DFT results

Task: estimate the r2SCAN+D3(BJ) result for orthorhombic InGaS3 (Cmc2_1) (ε_biax = +0.75% in the (010) plane).
Answer: longest Ga bond length in the first coordination shell 2.328 angstrom and (010) out-of-plane strain -0.599 %

Task: estimate the r²SCAN result for GaAl3N4 (C2/m) (at 12 GPa).
Answer: longest Ga bond length in the first coordination shell 2.050 angstrom and relative volume change -4.010 %

Q: What does r²SCAN give for orthorhombic ScGa2AlN4 (Cmmm)?
A: The longest Ga bond length in the first coordination shell is 2.136 angstrom.

Task: estimate the r²SCAN result for monoclinic In3GaP2Sb2 (C2) (ε_biax = +3% in the (100) plane).
Answer: longest Ga bond length in the first coordination shell 2.691 angstrom and (100) out-of-plane strain -3.202 %

Task: estimate the r²SCAN result for orthorhombic In2Ga2AsSb3 (Pmm2) (ε_biax = +2% in the (100) plane).
Answer: longest Ga bond length in the first coordination shell 2.706 angstrom and (100) out-of-plane strain -1.125 %